Calculations on the gas-phase oxidative addition TaHCp2 + CH3OH → TaH2(CH3O)Cp2 with PW6B95-D3(BJ)//ωB97X-D3(BJ) (remark: the same calculation in ωB97M-V missed its lab check on activation energies; strong spin-orbit coupling is left out) yield a ΔH‡ (298 K, singlet path, vs. separated reactants) of -11.0 kJ/mol. With PBE0-D3(BJ)//ωB97X-D3(BJ), we obtain for the gas-phase proton-transfer reaction Ga(CH3)3 + CH3SH → Ga(CH3S)(CH3)2 + CH4 (remark: the same calculation in ωB97M-V missed its lab check on activation energies) a ΔH‡ (298 K, singlet path, vs. separated reactants) of 24.4 kJ/mol. With r2SCAN-D4//ωB97X-D3(BJ), we obtain for the gas-phase ligand exchange via proton transfer SnCl4 + (CH3)3CNH2 → Sn((CH3)3CNH)Cl3 + HCl (remark: the same calculation in ωB97M-V missed its lab check on activation energies; the saddle lies below the separated products) a ΔH‡ (298 K, singlet path, vs. separated reactants) of 24.6 kJ/mol. With ωB97M-V//ωB97X-D3(BJ), we obtain for the gas-phase oxidative-addition pathway from PtCl2(CO) + Cl2 to PtCl4(CO) (remark: this method missed its lab check on activation energies; spin-contaminated) a ΔH‡ (298 K, singlet path, vs. separated reactants) of 35.0 kJ/mol. With r2SCAN-D4//ωB97X-D3(BJ), we obtain for the gas-phase protolysis SiH(CH3)3 + PH3 → CH3SiH(CH3)PH2 + CH4 (remark: the same calculation in ωB97M-V missed its lab check on activation energies) a ΔH‡ (298 K, singlet path, vs. separated reactants) of 253.7 kJ/mol. With ωB97M-V//ωB97X-D3(BJ), we obtain for the gas-phase ligand exchange SiH2(CH3)(N(CH3)2) + AlH3 → SiH3N(CH3)2 + AlH2(CH3) (remark: not checked against measurements) a ΔH‡ (298 K, singlet path, vs. separated reactants) of 55.9 kJ/mol. With r2SCAN-D4//ωB97X-D3(BJ), we obtain for the gas-phase addition MoO2Cl2 + HF → MoO(OH)Cl2F (remark: not checked against measurements) a ΔH‡ (298 K, singlet path, vs. separated reactants) of 38.2 kJ/mol. With PW6B95-D3(BJ)//ωB97X-D3(BJ), we obtain for the gas-phase reaction Rh(Me-amd)(CO)2 + Cl2 → Rh(Me-amd)Cl2(CO)2 (Me-amd: N,N'-dimethylacetamidinate) (remark: the same calculation in ωB97M-V missed its lab check on activation energies; spin-contaminated) a ΔH‡ (298 K, singlet path, vs. separated reactants) of 21.5 kJ/mol. With PW6B95-D3(BJ)//ωB97X-D3(BJ), we obtain for the gas-phase proton-transfer reaction SiH2Cl2 + CH3SH → SiH2ClSCH3 + HCl (remark: the same calculation in ωB97M-V missed its lab check on activation energies; part of the path wasn't followed, so the barrier may be higher) a ΔH‡ (298 K, singlet path, vs. separated reactants) of 89.0 kJ/mol.